| compound | theory | remark | theoretical E<sub>g</sub>,ins [eV] |
|---|---|---|---|
| film of amorphous Al<sub>0.5</sub>Zr<sub>0.5</sub>O<sub>1.07</sub>N<sub>0.46</sub> on 4H-SiC | dielectric-dependent PBE0 | a learned potential made the glass | 4.40 |
| amorphous BeCaO2 on GaN | dielectric-dependent PBE0 | a learned potential made the glass | 6.09 |
| film of amorphous calcium titanate on 4H-SiC | dielectric-dependent PBE0 | a learned potential made the glass | 5.73 |
| film of amorphous Si<sub>0.5</sub>Y<sub>0.5</sub>O<sub>1.27</sub>N<sub>0.32</sub> on 4H-SiC | dielectric-dependent PBE0 | a learned potential made the glass | 5.74 |